DFT results

Compound & Symmetry & Method & Site-resolved magnetic moment (Hf) [Bohr magnetons] \\
\hline
HfNb3Co8 & R3m & r2SCAN & -0.22 \\